Calculated properties

At the DFT-r2SCAN level, Sc2CoAu (P4/mmm) shows an imaginary part of the interband dielectric function at 0.5 eV of 13, an imaginary part of the interband dielectric function at 0.75 eV of 20, an imaginary part of the interband dielectric function at 1 eV of 36, an imaginary part of the interband dielectric function at 1.25 eV of 15, an imaginary part of the interband dielectric function at 1.5 eV of 14 and an imaginary part of the interband dielectric function at 2 eV of 12. According to DFT-r2SCAN, Pd3RuAs2 (Ibam) has an imaginary part of the interband dielectric function at 0.5 eV of 31, an imaginary part of the interband dielectric function at 0.75 eV of 25, an imaginary part of the interband dielectric function at 1 eV of 27, an imaginary part of the interband dielectric function at 1.25 eV of 28, an imaginary part of the interband dielectric function at 1.5 eV of 32 and an imaginary part of the interband dielectric function at 2 eV of 22. According to DFT-r2SCAN, Zn2Au5Ca5 (C2/m) has an imaginary part of the interband dielectric function at 0.5 eV of 80, an imaginary part of the interband dielectric function at 0.75 eV of 52, an imaginary part of the interband dielectric function at 1 eV of 35, an imaginary part of the interband dielectric function at 1.25 eV of 25, an imaginary part of the interband dielectric function at 1.5 eV of 15 and an imaginary part of the interband dielectric function at 2 eV of 8.3. According to DFT-r2SCAN, Al2AuIr2MnTi2 (P-4m2) has an imaginary part of the interband dielectric function at 0.5 eV of 33, an imaginary part of the interband dielectric function at 0.75 eV of 30, an imaginary part of the interband dielectric function at 1 eV of 19, an imaginary part of the interband dielectric function at 1.25 eV of 19, an imaginary part of the interband dielectric function at 1.5 eV of 21 and an imaginary part of the interband dielectric function at 2 eV of 21. At the DFT-r2SCAN level, AuCu15Pt4 (P4/mmm) shows an imaginary part of the interband dielectric function at 3 eV of 9.9 and an imaginary part of the interband dielectric function at 5 eV of 5.0. At the DFT-r2SCAN level, Pt2Mg4Sr (P4_2/mnm) shows an imaginary part of the interband dielectric function at 0.5 eV of 33, an imaginary part of the interband dielectric function at 0.75 eV of 23, an imaginary part of the interband dielectric function at 1 eV of 42, an imaginary part of the interband dielectric function at 1.25 eV of 38, an imaginary part of the interband dielectric function at 1.5 eV of 26 and an imaginary part of the interband dielectric function at 2 eV of 14. At the r²SCAN+rVV10 level, Sn2CaBa2Sb4 (C2/m) shows an imaginary part of the interband dielectric function at 0.5 eV of 31, an imaginary part of the interband dielectric function at 0.75 eV of 29, an imaginary part of the interband dielectric function at 1 eV of 20, an imaginary part of the interband dielectric function at 1.25 eV of 14, an imaginary part of the interband dielectric function at 1.5 eV of 11 and an imaginary part of the interband dielectric function at 2 eV of 12. At the DFT-r2SCAN level, Al2Pt8Zr (Immm) shows an imaginary part of the interband dielectric function at 3 eV of 17 and an imaginary part of the interband dielectric function at 5 eV of 8.8. At the DFT-r2SCAN level, ZrW14Mo (Cmmm) shows an imaginary part of the interband dielectric function at 3 eV of 20 and an imaginary part of the interband dielectric function at 5 eV of 20. At the DFT-r2SCAN level, ZrTa2Pd9 (I4/mmm) shows an imaginary part of the interband dielectric function at 3 eV of 30 and an imaginary part of the interband dielectric function at 5 eV of 10. According to DFT-r2SCAN, Zn3CuNi2Sc3 (P-62m) has an imaginary part of the interband dielectric function at 0.5 eV of 79, an imaginary part of the interband dielectric function at 0.75 eV of 57, an imaginary part of the interband dielectric function at 1 eV of 33, an imaginary part of the interband dielectric function at 1.25 eV of 25, an imaginary part of the interband dielectric function at 1.5 eV of 16 and an imaginary part of the interband dielectric function at 2 eV of 19. According to DFT-r2SCAN, Cu12GeSi3 (P4/mmm) has an imaginary part of the interband dielectric function at 3 eV of 6.7 and an imaginary part of the interband dielectric function at 5 eV of 8.0.